Computed values

NaMnBi (P4/nmm, no. 129), ε_biax = -1.5% in the (110) plane
functional: PBE
calculated smallest valence-to-conduction band gap at the same k-point: 0.565 eV

BeSiCSe, sheet
functional: RPBE+D3+SOC
remark: doubtful
E_vac − E_CBM: 4.17 eV

CSi3O8 (R3m)
functional: PBEsol
remark: without LO-TO splitting
highest-frequency Γ mode without LO–TO splitting: 1342 1/cm

ordered GaP₀.₂₅As₀.₅Sb₀.₂₅ (R3m, no. 160)
functional: PET-OMAD-S (machine-learned potential)
remark: without LO-TO splitting
highest-frequency Γ mode without LO–TO splitting: 348 1/cm